First-principles data

amorphous In-Ga-Zn oxide (In:Ga:Zn = 3:1:1), In atom (bonded to 6 O; 2.80 Å from the defect) at an O vacancy with one H 2.8 Å away (charge -1; as H on metal; the missing O was bonded to 3 In and 1 Ga; the metals nearest to the vacant site are Ga at 1.4 Å, In at 2.0 Å, In at 2.5 Å, In at 3.6 Å and Ga at 3.9 Å)
functional: r²SCAN
remark: not checked against measurements; a learned potential made the glass; metals trap two of the electrons, and in HSE06 such forms are almost never as stable as charge +1; without the cell's charged background, about 0.2 eV higher per unit of positive charge; with the core hole its sign may differ
initial-state In 1s core-level shift (CLS) from the mean In binding energy in the defect-free film: 0.02 eV
initial-state In 1s core-level binding energy shift relative to the same atom in the defect-free structure: -0.17 eV

amorphous In-Ga-Zn oxide (In:Ga:Zn = 10:1:1), Zn atom (bonded to 5 O; 3.76 Å from the defect) at an O vacancy holding one H (charge -1; as H on metal; the missing O was bonded to 3 In and 1 Ga; nearest metals In at 1.8 Å, Ga at 1.9 Å, In at 2.4 Å, In at 2.8 Å and In at 3.4 Å)
functional: r²SCAN
remark: such values missed their lab check; a learned potential made the glass; it may ionize in a larger cell; metals trap two of the electrons, and in HSE06 such forms are almost never as stable as charge +1
nuclear quadrupole coupling constant C_Q of ⁶⁷Zn: 11.8 MHz
asymmetry parameter η of the electric field gradient tensor: 0.67

the gas-phase reaction Ru(C2H5)Cp(CO)2 + C6H5OH → Ru(OC6H5)Cp(CO)2 + C2H6, second reactant: a molecular model of a phenolic hydroxyl; surface modeled: an oxidised carbon mask, or a resist
functional: ωB97X-D3(BJ)
entropy of reaction at 298 K and 1 bar: -22.8 J/(mol K)
ZPE correction to ΔH_rxn: -3.9 kJ mol⁻¹

TaB₂ (space group P6/mmm, #191), silicon interstitial
functional: PBEsol on r²SCAN geometries
remark: not checked against measurements; it pushes an atom of B off its site
heat of solution of Si from bulk silicon: 7.95 eV

amorphous In-Ga-Zn oxide (In:Ga:Zn = 2:3:1), Ga atom (neighbours O at 1.84, 1.86, 1.87 and 1.94 Å; H at 1.89 Å; nearest metal In at 3.02 Å; 1.89 Å from the defect) at interstitial H (charge -1; as H on metal; nearest metals Ga at 1.9 Å, Ga at 2.0 Å, In at 2.0 Å, Zn at 2.6 Å and In at 3.3 Å)
functional: HSE06 ΔSCF on r²SCAN geometries
remark: not checked against measurements; a learned potential made the glass; usually not the lowest form at this charge; without the cell's charged background, about 0.2 eV higher per unit of positive charge
Ga 2p core-level binding energy shift relative to the Ga average in the defect-free film: 0.02 eV

clean (110) surface of rutile-phase SnO₂ following HF adsorption to a coverage of 3.1 molecules/nm², removal of one surface atom as SnF4(g), 1.29 nm² cell
functional: r²SCAN+rVV10
remark: not checked against measurements; an upper bound; sensitive to the slab's thickness
lowest-energy removal cost among the sites examined, any ligands taken off the surface: 8.94 eV

solid Re(C7H11)(CO)3 (C7H11 has SMILES C=C(C)[CH-]C(=C)C), molecular crystal, space group P21/m, 2 formula units per primitive cell, hypothetical packing copied from the Mn analogue
functional: rev-vdW-DF2
ρ: 2.362 g/cm³
unique-axis lattice constant: 13.396 Å
wavenumber of the softest optical mode at Γ: 18 1/cm

adsorbed NH₂ on the Al-terminated ZrAl₃(110) slab in the D0₂₃ structure
functional: rev-vdW-DF2
net adsorbate charge (Bader partitioning of the electron density): -0.88 e
ΔΦ_ads at an area of 1.47 nm² per adsorbate: -0.35 eV
upper end of the adsorbate's harmonic vibrational spectrum: 3405 1/cm

α-cristobalite SiO₂(101) slab bearing 4.9 single silanols (≡Si-OH) per square nanometer of surface, band of the Si-O stretch of OH bonded to Si (mixed with the bend of OH bonded to Si; motion of the slab's own bonds; 5 modes per cell) at the reacting site before the step O-H* + Hf(MeCp)2Me(OMe) → O-Hf(MeCp)2(OMe)* + CH4, 1.6 nm² cell
functional: GGA-PBEsol
remark: such values missed their lab check in r2SCAN+rVV10
mean harmonic wavenumber weighted by IR intensity: 905 1/cm

heavily oxygen-doped GaP (F-43m, 1.5×10²¹ dopant atoms/cm³ on 6.25% of the phosphorus sites), periodic array of neutral dopants, at the undoped r2SCAN lattice, no spin-orbit coupling
functional: TASK on r²SCAN geometries
remark: not checked against measurements; one dopant per cell can't show mixed charge states
free carriers per dopant in the host bands: 0.00

hydroxylated α-Al₂O₃(0001) termination with 15.3 μ-OH/nm², C atom (in a molecule with no bond to the surface; bonded to 3 H and C; one of 2 alike) of intact adsorbed SiMe3(NEt2), coverage 0.73 per nm²
functional: HSE06 ΔSCF on r²SCAN+rVV10 geometries
remark: its lab check passed, but had no case like this
EB(C 1s) (adsorbate-free surface E_vac = 0, calibrated to one experimental line): 289.63 eV

interstitial H in amorphous Sn-Zn oxide (Sn:Zn = 2:1), charge +1, as a hydroxyl whose O is bonded to Sn at 2.12 Å, Sn at 2.13 Å, with the next O 1.73 Å from H
functional: r²SCAN
remark: a learned potential made the glass; this method's wavenumbers just missed their lab check
O-H stretching frequency in the harmonic approximation: 3255 1/cm
R_O-H: 0.989 Å
Bader charge of the hydrogen atom: 0.63 e

Ag (space group Fm-3m, #225), Si replacing Ag at the coherent twin interface with (111) twin plane
functional: r²SCAN (VASP)
V_rel (far from the fault): -8.0 Å3

H₂O₂ on hydroxylated β-Ga₂O₃(010) (5.8 terminal and 5.8 bridging OH per nm²), coverage 0.73 per nm², intact
functional: r²SCAN+rVV10
remark: not checked against measurements
adsorption energy E_ads (negative = exothermic): -1.23 eV

wurtzite-type AlN with lithium substituted on 2.08% and hafnium on 4.17% of the cation sites, stress-free, one quasi-random Al45Hf2LiN48 cell, lowest unconstrained path found for polarization reversal in 48 formula units
functional: r²SCAN
remark: not checked against measurements
ΔEsw (switching barrier): 76.8 meV per formula unit

reaction Al(N(CH3)2)(acac)* → Al(acac)* + N(CH3)2* on Al/Cu-terminated θ-CuAl2(101), acac: acetylacetonate
functional: rev-vdW-DF2
remark: this method puts whole depositions too far uphill
ΔE_rxn (species adsorbed separately): 0.56 eV

Ru₂₄W₃₆C₄₀ with an amorphous structure, melt-quenched, atoms at rest
functional: PBEsol + Kubo-Greenwood
remark: the same calculation in r2SCAN missed its lab check on glasses; some light atoms bonded to each other; not fully relaxed; a learned potential made the glass
ρ(T → 0): 170 μΩ-cm

the reaction CHCCHC* → CHCCH* + C* on Rh(100)
functional: rev-vdW-DF2
remark: this method missed its lab check
activation energy from the adsorbed reactant: 0.83 eV

otherwise H-covered Si(110), band of the Si-H stretch of SiH bonded to Ge and two Si (one mode per cell) at the reacting site before the step Br* + H* → HBr(g) (at two bonded surface atoms (Ge-Br and Ge-H)), 1.3 nm² cell
functional: GGA-PBEsol
remark: not checked against measurements
integrated IR absorption intensity per cell, polarised along the surface normal: 4.2 km/mol

GaN(0001), with three Cl for every four top Ga atoms, one impact of a neutral 50 eV Ar atom, incident along the normal, on a line that passes 1.65 Å from Cl 1.8 Å above the top and 1.91 Å from Cl 1.8 Å above the top, slab at 0 K, depths below the host's highest atom, negative above it
functional: r²SCAN molecular dynamics
remark: the total energy wasn't well conserved; one trajectory, not a mean
slab kinetic energy at 0.8 fs: 0.00 eV
slab kinetic energy at 5 fs: 0.00 eV
slab kinetic energy at 9.2 fs: 0.00 eV
slab kinetic energy at 13.5 fs: 0.11 eV
slab kinetic energy at 18 fs: 1.14 eV
slab kinetic energy at 22.9 fs: 4.88 eV

amorphous oxide with a metal composition of In:Ga:Zn = 2:1:2, In atom (with a share of the trapped electrons; neighbours O at 2.08, 2.15, 2.32, 2.33 and 2.47 Å; nearest metal In at 3.04 Å; 1.84 Å from the defect) at an O vacancy with one H 2.3 Å away (charge -1; as H on metal; the missing O was bonded to 2 In and 1 Zn; the metals nearest to the vacant site are In at 1.6 Å, In at 1.8 Å, Zn at 2.3 Å, Zn at 2.8 Å and Zn at 3.3 Å)
functional: r²SCAN
remark: not checked against measurements; a learned potential made the glass; metals trap two of the electrons, and in HSE06 such forms are almost never as stable as charge +1; without the cell's charged background, about 0.2 eV higher per unit of positive charge; with the core hole its sign may differ
initial-state In 1s core-level shift (CLS) from the mean In binding energy in the defect-free film: 0.15 eV
initial-state In 1s core-level binding energy shift relative to the same atom in the defect-free structure: 0.01 eV

Si₂Cl₆ on Ni/Si-terminated NiSi(111) with 2.6 preadsorbed PF₃ per nm², 1.16 nm² cell
functional: optB88-vdW//rev-vdW-DF2
remark: the same calculation in rev-vdW-DF2 missed its lab check on clean surfaces
E_ads (negative if bound): -0.67 eV
adsorption energy penalty vs. the clean surface (positive = weaker binding): 0.03 eV

amorphous oxide with a metal composition of In:Ga:Zn = 4:2:3, O atom (neighbours Ga at 1.80 Å (which has 4 O), Zn at 2.02 Å (5 O), In at 2.05 Å (5 O)), defect-free, quenched sample 5, 1 eV broadening, energy scale calibrated to ZnO's measured peak
functional: r²SCAN with a full core hole
remark: not checked against measurements; a learned potential made the glass
maximum cross-section σ_max of the 1st of 4 O K-edge absorption peaks: 0.69 Mb
O K-edge XAS peak cross-section (peak 2 of 4): 0.68 Mb
photoabsorption cross-section σ at the 3rd of 4 O K-edge peaks: 0.86 Mb
cross section at the 4th of 4 maxima in the O K-edge XANES: 0.72 Mb

interstitial O in amorphous Ga-Zn-O with an Ga/Zn atomic ratio of 1/1, at a site where it rests at charge 0 as a peroxide ion, with O bonded to Ga at 1.92 Å, Ga at 1.93 Å, and O bonded to Zn at 2.04 Å, Zn at 2.13 Å
functional: DD-PBE0
remark: a learned potential made the glass; not checked against measurements, and a related check on crystals missed; one site in one model; may include the glass's own relaxation; includes a lasting rearrangement of the glass
Ec − ε(0/2−): 2.04 eV
ε(0/2−) − Ev: 2.06 eV

cubic Y₂O₃, substitutional germanium impurity at the yttrium site adjacent to a hydrogen interstitial, charge 0, C1 symmetry, local vibrational mode: the 3rd highest of 3, a bend or wag of H across its bond to O
functional: r²SCAN
harmonic vibrational wavenumber: 748 1/cm
¹⁸O-labelled mode wavenumber in the harmonic approximation (label replacing one ¹⁶O at 1.00 Å from the H of the defect): 746 1/cm

Si₂N₂O (space group Cmc2₁, #36), Niᵢ diffusion, path: the lowest for long-range travel along one line, charge 0
functional: DD-r²SCAN
remark: a rival form or path lies close; not checked against measurements
pressure derivative of the migration barrier, dE_m/dP: 2.8 Å3
biaxial strain sensitivity of the activation energy for migration, (001) plane, tension positive: -31 meV/%
strain sensitivity of the diffusion (migration) barrier, ∂Em/∂ε, uniaxial stress along [100], tension positive: -1 meV/%

amorphous Nb₂O₅ network, one H2O molecule, at one cell's bottleneck, in a ring of 8 Nb and 8 O atoms, centred 2.13 Å from the nearest atom of the undisturbed glass, closest contact H to O 1.68 Å
functional: transition-state theory on r²SCAN+rVV10
remark: not checked against measurements; a learned potential made the glass; for the intact gas, which may also react with the glass; the energy may include a settling of the glass; a lower path may be missing; uncertain by an order of magnitude or more; a real film may be far more permeable
log10(P in mol/m/s/Pa) for the given cell, dilute-gas regime, 200 °C: -16.9
log10(P in mol/m/s/Pa) for the given cell, dilute-gas regime, 400 °C: -16.4

cleavage of the Si–O bond in the oxynitride cluster model Si(NH₂)(OH)₂–OSiH₃ of silicon oxynitride by F⁻ and NH₄⁺ in water, 3 further explicit waters, etchant at 1 mol/L, its parts already together, associative path
functional: LC-ωPBE-D3(BJ)/SMD//B3LYP-D4
remark: this method missed its lab check
maximum Gibbs energy rise from the reactants or any minimum to a later transition state at 25 °C: 63.0 kJ mol⁻¹
log10 of the reaction rate per bond in 1/s from the Eyring equation at 25 °C with the preassociated etchant complex at 1 M: 1.8

near-interface Si dangling bond backed by three N, Si₃N₄ on the polar faces of Al₀.₂₅Ga₀.₇₅N, 1.0 Å into the amorphous Si3N4 from interface 2, the N face, (000-1), of Al0.25Ga0.75N against Si3N4, total charge 0, reaction: Si-H + H2O → Si-OH + H2
functional: HSE
remark: one path at one site in one model; not checked against measurements
E(initial) w.r.t. isolated passivated site (q = 0) + gas-phase H₂O: 0.10 eV
transition-state energy relative to the isolated neutral passivated site and gas-phase H₂O: 1.87 eV
energy of the reaction end point, taking the isolated charge-neutral passivated site plus H₂O(g) as zero: 0.42 eV

fluorinated (111)-oriented bixbyite In₂O₃ surface with 3.4 × 10¹⁴ bridging F atoms/cm², etch step *InF + HF(g) → *InF-F + H (on 1 O) (HF splitting its H-F bond), at a site with one In that starts bonded to O at 2.15, O at 2.16, O at 2.20, O at 2.25, O at 2.27 and F at 2.28 Å, 1.78 nm² cell
functional: r²SCAN+rVV10
ZPE correction to E_ads (before reaction): 0.05 eV
zero-point vibrational energy (ZPVE) contribution to the reaction energy from isolated reactants to product: 0.11 eV

the gas-phase ligand exchange TaHCl4 + BH3 → TaH2Cl3 + BH2Cl
functional: ωB97X-D3(BJ)
entropy of reaction at 298 K and 1 bar: 17.0 J/(mol K)
ZPE correction to ΔH_rxn: 2.6 kJ mol⁻¹

clean (001) face of TiSi₂ in the C54 structure, N atom (bonded to 2 C and Zr, and to Ti of the surface; one of 3 alike) of intact adsorbed Zr(NMe2)4, coverage 0.64 per nm²
functional: PBEsol ΔSCF on r²SCAN+rVV10 geometries
remark: its lab check passed, but had no case like this; the thin slab distorts; the surface is metastable, as it has a lower form; a bond of the surface opens
N 1s binding energy (referenced to the Fermi level, calibrated to one measured line): 398.87 eV